Simulation summary

CrH2 (I4/mmm) was studied in r²SCAN, where its plasma frequency equals 2.57 eV, its Fermi velocity v$_F$ (rms) equals 3.01 ×10⁵ m/s, its bulk resistivity × electron mean free path equals 24.5 ×10⁻¹⁶ Ω m², its minimum unscreened plasma frequency equals 2.47 eV, its ħω_p (max) equals 2.78 eV and its best-axis ρλ equals 18.7 ×10⁻¹⁶ Ω m².

orthorhombic niobium dioxyfluoride (NbO$_2$F) (Amm2) was studied in r²SCAN, where its ΔH$_f$ equals -2.99 eV/atom.

rhombohedral La$_3$Cu$_2$Ga$_7$ (R$\bar{3}$m) was studied in r²SCAN, where its real part of the dielectric function at 633 nm equals -2.6 and its imaginary permittivity ε″ at 633 nm equals 32.

Within r²SCAN + spin-orbit coupling, monoclinic CaSc$_2$Te$_4$ (P2/m) is found to have a magnitude of the valence-band spin splitting of 0.00 meV, a valence-band linear Rashba/Dresselhaus spin-splitting coefficient of 0.00 eV Å, a conduction-electron spin splitting of 0.00 meV and a conduction band spin splitting parameter α$_c$ of 0.00 eV Å.

triclinic Nb$_3$MoMn$_8$ (P1) was studied in r²SCAN, where its K$_0$ equals 117 GPa.

tetragonal Y$_5$Au$_2$Sb (I4/mcm) was studied in r²SCAN, where its interstitial electron count per f.u. equals 0.27.

Hf5TiC5 (C2/m) was studied in r²SCAN, where its K$_0$ equals 217 GPa.

Within r²SCAN, orthorhombic La$_3$Ga$_2$Si (Pnma) is found to have a ΔH$_f$ of -0.67 eV/atom.

Within r²SCAN+rVV10, tetragonal Cs$_2$Rb$_3$Br$_3$F$_2$ (I4/mmm) is found to have an ab-plane effective electron mass of 0.42 m0 and an electron effective mass along c of 0.63 m0.

BiAtCl4 (C2/c) was studied in r²SCAN+rVV10, where its energy above the hull (EAH) equals 76 meV per atom, its ρ equals 3.94 g cm⁻³ and its DFT+SOC formation energy equals -0.818 eV/atom.

cubic Yb$_6$Mn$_{23}$ (Fm$\bar{3}$m) was studied in r²SCAN, where its μ_Yb equals 0.17 Bohr magnetons.

tetragonal CrPd$_9$Ga$_2$ (P4/mmm) was studied in r²SCAN (remark: metallic, and in good metals electrons carry most of the heat), where its Pugh ratio (K/G) equals 3.45, its compressional wave velocity equals 4.70 km s⁻¹, its transverse sound velocity equals 2.15 km s⁻¹, its average sound velocity equals 2.42 km s⁻¹, its Debye temperature (Θ$_D$) equals 295 K and its minimal lattice thermal conductivity (k$_{min}$) equals 0.84 W m⁻¹ K⁻¹.

Within r²SCAN+U, orthorhombic ZnFeRhO$_4$ (Imma) is found to have an average Bader volume of Zn of 10.9 Å3, an average Bader volume of Fe of 7.5 Å3, an average Bader volume of Rh of 11.7 Å3 and an average Bader volume of O of 11.5 Å3.

monoclinic NaAgPuS$_3$ (P2$_1$/m) was studied in r²SCAN, where its effective electron mass at 3° to the [101] direction equals 3.3 m0, its m$_e$*[010] equals 7.5 m0 and its effective electron mass at 17° to the [10$\bar{1}$] direction equals 25 m0.

Within r²SCAN, cubic Ta$_2$NbMo (Fm$\bar{3}$m) is found to have a volume-normalised absorption cross-section of a small spherical particle in water over 400–700 nm of 14 μm²/μm³ and a volume-normalised absorption cross-section of a small spherical particle in water over 700–1350 nm of 4.6 μm²/μm³.

orthorhombic Cu$_2$Br$_3$ (Imm2) was studied in r²SCAN+rVV10, where its net magnetization equals 0.044 T and its spin polarization of the density of states at the Fermi level equals -28 %.

orthorhombic Au$_4$Zn$_2$Ga (Cmcm) was studied in r²SCAN, where its calculated bandgap equals 0.00 eV.

triclinic Na$_2$CuMnBr$_6$ (P1) was studied in r²SCAN+U+rVV10, where its ΔH$_f$ equals -1.18 eV/atom.

Ca2MgGa3Al4 (P-4m2) was studied in r²SCAN, where its Ga 4s orbital occupancy per atom equals 1.1, its Ga 4s-band center vs. E$_F$ (occupied states) equals -7.19 eV, its Ga 4p orbital occupancy per atom equals 2.7, its Ga 4p-band center vs. E$_F$ (occupied states) equals -3.26 eV, its Al 3p orbital occupancy per atom equals 2.4 and its Al 3p-band center vs. E$_F$ (occupied states) equals -3.35 eV.

Within r²SCAN, monoclinic Au$_8$In$_3$Ga$_2$ (C2/m) is found to have a ⟨q$_{Bader}$⟩(Au) of -0.47 e, a ⟨q$_{Bader}$⟩(In) of 0.77 e and a ⟨q$_{Bader}$⟩(Ga) of 0.73 e.

Within r²SCAN+U, trigonal Ba$_3$Mn$_2$ScO$_9$ (P$\bar{3}$m1) is found to have an O 2p orbital occupancy per atom of 5.1 and an O 2p-band center vs. E$_F$ (occupied states) of -1.99 eV.

Within r²SCAN+rVV10, trigonal RbPbRhCl$_6$ (P312) is found to have a ΔH$_f$ of -1.36 eV/atom.

tetragonal SrPbBr$_2$F$_2$ (P4mm) was studied in r²SCAN + spin-orbit coupling, where its magnitude of the valence-band spin splitting equals 150 meV, its conduction-electron spin splitting equals 44 meV and its conduction band spin splitting parameter α$_c$ equals 0.51 eV Å.

Within r²SCAN+U, triclinic Fe$_3$CrV$_2$(PO$_4$)$_6$ (P1) is found to have a μ_Cr of -2.36 Bohr magnetons.